Formula; Space group; Functional; Enthalpy of formation [eV/atom]
InAu2Bi; P-6m2; PET-MAD-S 1.6 (machine-learned potential); -0.12
HfZrGe2O8; C222; SevenNet-0 (machine-learned potential); -2.46